| Formula | System | Functional | Remark | Result |
|---|---|---|---|---|
| zirconium-doped Pca2_1 HfO2 (25% of cation sites) with the dopants filling neighbouring cation planes perpendicular to the polar c axis successively | uniform P → −P switching, polar ↔ spacer layer conversion, unstressed Hf24Zr8O64 cell | r2SCAN+rVV10 | not checked against measurements; another path to the same state is lower | switching barrier 93.5 meV per formula unit |
| Pca21-phase HfO2 with Mo on 12.5% and vacancies on 6.25% of the cation sites, the vacancies compensating the dopant charge | no applied stress, one quasirandom Hf26Mo4O64 supercell, lowest-energy route found for polarity inversion of 32 f.u., path unconstrained | DFT (LDA) | not checked against measurements; the path passes a structure below both polar states; the saddle is unconfirmed | switching barrier 53.8 meV per formula unit |
| w-Ga0.75Sc0.25N with 12.5% O on the anion sublattice and 4.17% compensating vacancies on the cation sublattice | no applied stress, one quasirandom Ga34Sc12N42O6 supercell, lowest-energy route found for polarity inversion of 48 f.u., path unconstrained | HSE06 on r2SCAN+rVV10 geometries | not checked against measurements | switching barrier 73.5 meV per formula unit |
| polar orthorhombic (Pca21) Hf0.5Zr0.5O2 with Mo on 12.5% of the cation sites and compensating vacancies on 6.25% of the cation sites | stress-free, one quasi-random Zr14Hf12Mo4O64 cell, uniform polarization reversal with oxygen crossing the cation planes, through Pbcm | DFT (LDA) | not checked against measurements | switching barrier 156.5 meV per formula unit; energy of the reversed state relative to the start, with the dopants left in place -5.5 meV per formula unit; spontaneous polarization (half the charge switched along c) 73.0 μC/cm² |
| polar orthorhombic (Pca21) Hf0.5Zr0.5O2 with Ce on 6.25% of the cation sites | (001) film at 0% biaxial strain, one quasi-random Hf15Zr15Ce2O64 cell, uniform polarization reversal with oxygen crossing the cation planes, through Pbcm | HSE06 on r2SCAN+rVV10 geometries | not checked against measurements | switching barrier 181.0 meV per formula unit |
| vacancy-compensated Gd-doped Pca2₁ Hf0.5Zr0.5O2, Gd on 6.25% of cation sites and vacancies on 1.56% of O sites | uniform switching through the tetragonal structure, (001) film, ε_biax = +1%, one quasirandom Hf15Zr15Gd2O63 cell | DFT-PBEsol | not checked against measurements; the tetragonal structure is no minimum here, so the path may pass by others | switching barrier 50.6 meV per formula unit; energy of the reversed state relative to the start, with the dopants left in place 18.4 meV per formula unit; spontaneous polarization (half the charge switched along c) 46.0 μC/cm² |
| vacancy-compensated Mg-doped Pca2₁ ZrO2, Mg on 3.12% of cation sites and vacancies on 1.56% of O sites | uniform switching through the tetragonal structure, (001) film, ε_biax = -2%, one quasirandom Zr31MgO63 cell | HSE06 on r2SCAN+rVV10 geometries | not checked against measurements | switching barrier 31.4 meV per formula unit |
| polar orthorhombic (Pca21) Hf0.25Zr0.75O2 with Ce on 3.12% of the cation sites | stress-free, one quasi-random Zr24Hf7CeO64 cell, uniform polarization reversal through the tetragonal structure | HSE06 on r2SCAN+rVV10 geometries | not checked against measurements | switching barrier 43.4 meV per formula unit |
| o-ZrO2 (Pca2₁, polar) with 1.56% of O sites vacant and uncompensated | zero stress, Zr32O63 supercell, homogeneous switching via Pbcm with O atoms crossing the cation planes | r2SCAN+rVV10 | not checked against measurements | switching barrier 119.6 meV per formula unit; energy of the reversed state relative to the start, with the dopants left in place 0.1 meV per formula unit; spontaneous polarization (half the charge switched along c) 65.4 μC/cm² |
| polar orthorhombic HfO2 (space group Pca2_1) with 6.25% of the cations replaced by Y and 6.25% by Nb | stress-free, single Hf28Y2Nb2O64 special quasirandom structure, collective polarization reversal through the nonpolar tetragonal intermediate | DFT-PBEsol | not checked against measurements | switching barrier 62.8 meV per formula unit; energy of the reversed state relative to the start, with the dopants left in place -2.9 meV per formula unit; spontaneous polarization (half the charge switched along c) 54.1 μC/cm² |
| polar orthorhombic (Pca21) ZrO2 with Al on 3.12% of the cation sites, Sc on 3.12% of the cation sites and compensating vacancies on 1.56% of the O sites | stress-free, one quasi-random Zr30AlScO63 cell, uniform polarization reversal through the tetragonal structure | DFT (LDA) | not checked against measurements | switching barrier 40.0 meV per formula unit; energy of the reversed state relative to the start, with the dopants left in place 32.3 meV per formula unit; spontaneous polarization (half the charge switched along c) 49.6 μC/cm² |
| vacancy-compensated Al-doped Pca2₁ HfO2, Al on 6.25% of cation sites and vacancies on 1.56% of O sites | (001) film, -3% biaxial strain, Hf30Al2O63 SQS cell, homogeneous polarization switching via Pbcm with O crossing the cation planes | DFT (LDA) | not checked against measurements | switching barrier 113.3 meV per formula unit; energy of the reversed state relative to the start, with the dopants left in place 17.6 meV per formula unit; spontaneous polarization (half the charge switched along c) 67.5 μC/cm² |
| wurtzite Al0.83Sc0.17N with In on 8.33% of the cation sites | stress-free, one quasi-random Al36Sc8In4N48 cell, uniform polarization reversal through the layered hexagonal structure | DFT (LDA) | not checked against measurements | switching barrier 146.4 meV per formula unit; energy of the reversed state relative to the start, with the dopants left in place 2.3 meV per formula unit; spontaneous polarization (half the charge switched along c) 123.2 μC/cm² |
| wurtzite ZnO with Na on 16.7% of the cation sites and Al on 16.7% of the cation sites | stress-free, one quasi-random Zn32Na8Al8O48 cell, lowest unconstrained path found for polarization reversal in 48 formula units | r2SCAN+rVV10 | not checked against measurements | switching barrier 42.0 meV per formula unit |
| polar orthorhombic ZrO2 with Ti substituting for 6.25% of the cations | (111) epitaxial film, biaxial strain of -3%, alloy modelled by one Zr30Ti2O64 SQS, spatially uniform switching where the spacer layers turn polar and the polar layers turn into spacers | HSE06 on r2SCAN+rVV10 geometries | not checked against measurements; the path passes a structure below both polar states | switching barrier 12.7 meV per formula unit |
| wurtzite Al0.67Sc0.33N doped with 50% Ga on the cation sites | stress-free, one Ga24Sc16Al8N48 SQS, homogeneous ferroelectric reversal along the path through the layered-hexagonal nonpolar reference | r2SCAN+rVV10 | not checked against measurements | switching barrier 182.2 meV per formula unit; energy of the reversed state relative to the start, with the dopants left in place 0.7 meV per formula unit |